Simulation summary

HfTi3O8 (P2, monoclinic), under biaxial strain of +3% in the (001) plane, other dimensions fixed by PBEsol -> calculated VBM–CBM gap 2.54 eV
Cd4SSe2Te (P3m1, trigonal) by HSE06 -> calculated VBM–CBM gap 0.77 eV
EuCdZnP2 (P3m1, trigonal) by LDA -> calculated VBM–CBM gap 0.00 eV
Rb4Au7Sn2 (R-3m), +0.75% uniaxial strain along [0001] by PBEsol -> calculated VBM–CBM gap 0.00 eV